Calculated properties

| Formula | Functional | Remark | Energy of the substitutional O above the most stable state of O there [eV] | Energy of the interstitial O above the most stable state of O there [eV] |
|---|---|---|---|---|
| diffusion of oxygen along the Σ3 (111)[1-10] symmetrical tilt grain boundary in body-centered cubic tungsten | RPBE | the same calculation in r2SCAN missed its lab check | 1.28 | 0.00 |